Computed values

compound & space group & system & theory & result \\
\hline
K₂Zn(H₂P₂O₇)₂·2H₂O & P1̄, No. 2 & point defect Mn_Zn & r²SCAN with HSE06 band edges & (2+/1+) defect level above the top of the valence band 1.62 eV; (2+/1+) defect level below the bottom of the conduction band 5.51 eV; (1+/0) defect level above the top of the valence band 2.76 eV; (1+/0) defect level below the bottom of the conduction band 4.38 eV \\
La₂CuS₄(001) surface & P2₁/c, No. 14 & outermost layer S, subsurface La, from the bulk band edges & HSE06 & ionisation energy 4.5 eV \\